Compound, Symmetry, System, Functional, E_vac − EF [eV]
(1 1 0)-oriented AuGaZr surface, Pnma, 3.4 Å thick film, DFT-HSE06, 3.99
(0 1 0)-oriented BaLa5Sb6 surface, C2/m, 6.9 Å thick film, DFT-HSE06, 3.85